Within RPBE on rescaled r2SCAN geometries, cleavage through a sheet of interstitial B in the (111) plane of Cu in Fm-3m (4.52 B per nm² or 1 per 4 primitive cells of the plane, neutral cell, cut between atomic planes 2.06 Å apart) (remark: not checked against measurements) is found to have a change in the relaxed work of separation per B atom (its segregation energy from the crystal to the new surface, negative if it embrittles) of -0.15 eV, a relative change in the relaxed work of separation (from the pure crystal's) of -4.6 % and a relaxed work of separation (both faces together) of 2.12 J/m².

Cleavage through a sheet of interstitial B in the (0001) plane of Ru in P6$_{3}$/mmc, hexagonal (3.95 B per nm² or 1 per 4 primitive cells of the plane, neutral cell, cut between atomic planes 2.13 Å apart) was studied in PBEsol on rescaled r2SCAN geometries (remark: not checked against measurements), where its change in the relaxed work of separation per B atom (its segregation energy from the crystal to the new surface, negative if it embrittles) equals -1.12 eV, its relative change in the relaxed work of separation (from the pure crystal's) equals -11.7 % and its relaxed work of separation (both faces together) equals 5.41 J/m².